DFT results

GGA-PBE gives Li6AsPO8 (space group Pm) an energy of formation of -2.19 eV per atom.